Computed values

Pa-3 CuS2(110) on P63mc GaN(11-20) by r2SCAN+rVV10 with HSE06 band edges (remark: this method failed a lab check: a barrier's change between two metals on one substrate) -> n-SBH 1.58 eV, p-SBH 1.62 eV
RuAl(110) on a rock salt-structured MgO(001) substrate by r2SCAN+rVV10 with HSE06 band edges -> n-SBH 3.31 eV